DFT results

We ran r2SCAN meta-GGA on a Si–Al defect pair (SiGe–AlGe) in quartz-type germania (charge -1, C1 symmetry, local vibrational mode: the 2nd highest of 11, mostly of atoms other than the defect's Si and Al) (remark: its lab check passed, but had no case like this; may lie within the host's longitudinal optical band) and found that its isotope shift of the harmonic wavenumber (³⁰Si in place of ²⁸Si at the defect's Si) is -1.7 cm-1.